Nb2TiHfGe8 (C222) by PBE => average distance from Hf to its 10 nearest neighbors 2.863 Å
wurtzite CdS (P63mc), neutral Cd interstitial, 36-atom cell by mBJ (remark: doubtful) => M_tot per cell 0.000 Bohr magnetons